Simulation summary

When the (11-20) surface of Ta3VN4 (space group No. 187) (7.2 Å film) is calculated with r²SCAN (remark: doubtful), the work function is 4.3 eV.

We ran r²SCAN on the (100) surface of Hf2NiSi2 (space group No. 127) (12.3 Å film) and found that its work function is 3.7 eV.

When a (100) film of Y4Ru3Ni (about 7 Å thick ({110} on the underlying cubic axes), with Pd for the outermost Ni) is calculated with r²SCAN, the work function is 3.9 eV.

We ran HSEsol on the (110) surface of Ti3MoGa2 (space group P4/mmm) (6.8 Å film) and found that its work function is 4.6 eV.

When the (100) surface of MnFe7 (space group No. 65) (4.2 Å film) is calculated with HSE12s (remark: doubtful), the work function is 3.5 eV.

When the (0001) surface of Au (space group No. 166) (14.3 Å film) is calculated with optPBE-vdW, the work function is 5.4 eV. In the lab, Au (phase not stated) shows a work function of 5.1 eV (measured in UHV).

When the (10-11) surface of Ag4Sn2Se5 (space group No. 166) (7.2 Å film) is calculated with HSE06, the work function is 5.5 eV.

We ran HSE06 on a (010) thin film of W4B3 (about 8 Å thick, with Mo for the outermost W) and found that its work function is 4.4 eV.